First-principles data

AlSc (Pm3̄m, cubic), dissolved Au, rich limits from the elemental reference phases or the onset of spontaneous vacancy formation, neglecting secondary compound phases by optB86b-vdW on r2SCAN geometries (remark: the same calculation in r2SCAN missed its lab check; this route is in doubt) => equilibrium activation energy for diffusion by the Sc vacancy mechanism, relative to its most stable site (Sc-rich limit) 3.92 eV, equilibrium activation energy for diffusion by the Al vacancy mechanism, relative to its most stable site (Sc-rich limit) 2.82 eV, equilibrium activation energy for diffusion by the Sc vacancy mechanism, relative to its most stable site (Al-rich limit) 1.26 eV, equilibrium activation energy for diffusion by the Al vacancy mechanism, relative to its most stable site (Al-rich limit) 3.97 eV